Computed values

## Ag2Zn(CO3)2 [R-3]
r2SCAN results
me* (∥ ab): 0.49 m_e
me*[001]: 1.4 m_e

## KCe(SO4)2·H2O [P21/c]
r2SCAN+U results
formation energy relative to the convex hull: 3 meV atom⁻¹
crystal density: 3.29 g/cm³

## Cs2Zn3O4 [Ibam]
r2SCAN results
electron DOS effective mass: 0.37 m_e
NC (300 K): 5.7e+18 cm⁻³
energy offset of the second conduction band from the first: 1.73 eV
hole effective mass: 3.2 m_e
density-of-states mass md* for holes: 5.1 m_e
Nv at room temperature: 2.9e+20 cm⁻³

## La2Pd4In3 [Cmce]
r2SCAN results
reflectance at 450 nm: 47 %
reflectance at 550 nm: 50 %
reflectance at 633 nm: 56 %
reflectance at 650 nm: 57 %

## ScHf3As4 [I4/mmm]
r2SCAN results
position of the reflectivity dip: 670 nm
reflectance R(λ_dip): 34 %

## KIrF5 [C2/c]
r2SCAN results
average iridium spin moment with its induced spin polarisation included: 1 μB

## ZrNb2Sb [Cmcm]
r2SCAN results
number of 4d electrons per zirconium atom in filled states: 3.3
centroid of the occupied Zr 4d PDOS (EF = 0): -2.09 eV
number of 4d electrons per niobium atom in filled states: 4.2
centroid of the occupied Nb 4d PDOS (EF = 0): -1.82 eV
number of 5s electrons per antimony atom in filled states: 1.4
centroid of the occupied Sb 5s PDOS (EF = 0): -10.57 eV

## BaSrMgSe3 [Pnma]
r2SCAN+rVV10 results
volume per atom: 29.1 Å³/atom